Ga2CuLiSeS3 in No. 1 by PBEsol => hole mass (harmonic mean over directions) 0.493 m_e, shear modulus (Hill average) 27.70 GPa, Young's modulus (Hill average) 72.37 GPa, highest zone-centre vibration of the computed cell 409.1 cm⁻¹, energy of mixing from LiCuGa2Se4 and LiCuGa2S4 in the I-4 structure 3.267 meV/atom, Poisson's ratio (Hill average) 0.306
ordered In0.5Al0.5Pb in No. 123 by LDA (remark: without LO-TO splitting) => highest zone-center phonon 186 cm-1
Ni3PtCa2 in No. 166 by PET-OMat-S (machine-learned potential) => bulk modulus 102 GPa
In2Ge2ScGaTe6 in No. 5 by SCAN+rVV10 => calculated band gap 0.00 eV
ordered Cs0.4Li0.6At in No. 12, +3.6% biaxial strain in the (100) plane by r²SCAN => calculated band gap 3.49 eV
Ti2SbS in No. 160 by PBEsol => elastic Debye temperature 440.0 K
AlAuLaSi2 in No. 107 by PBEsol => resistivity times mean free path, ρλ (along c) 35.80 10⁻¹⁶ Ω m²
MoTiGe in No. 129 by PBEsol => density of states within about 0.2 eV of the Fermi level 0.858 states/eV per atom
MoVW2C4 in No. 160 by SevenNet-l3i5 (machine-learned potential) => lowest optical phonon at the zone centre (negative if imaginary) -63.68 cm⁻¹
ordered Ba0.5Sr0.5Au2 in No. 191 by PET-OMat-S (machine-learned potential) (remark: without LO-TO splitting) => highest zone-center phonon 117 cm-1
Ga4Ta4Sc3Hf in No. 107, -4.5% uniaxial strain along [100], other dimensions held by r²SCAN => density of states within about 0.4 eV of the Fermi level 0.666 states/eV per atom, energy relative to the unstrained cell 36.87 meV/atom, uniaxial stress, positive in tension -14.14 GPa
YLaNa2Se4 in No. 10 by PBEsol => bulk modulus 38 GPa
ordered Sn0.2Ge0.2Si0.6 in No. 160 by PET-OMat-S (machine-learned potential) => bulk modulus 65 GPa
K2CdSnCl6 in R-3 by PBEsol => elastic Debye temperature 179.5 K
ZnSr2BaSi2O8 in No. 164 by HSE06 (remark: without LO-TO splitting) => highest zone-center phonon 1022 cm-1
ZnPd2Sc2 in No. 71 by WC (remark: doubtful: it includes the strain energy of another functional's geometry) => formation energy -0.79 eV/atom